{"formula": "cubic Ag12InAu3", "sg": "Im-3m", "xc": "SCAN+rVV10", "remark": "doubtful: it includes the strain energy of another functional's geometry", "mixing enthalpy with respect to Pm-3m Ag3In and Pm-3m Ag3Au [meV per atom]": -3.311}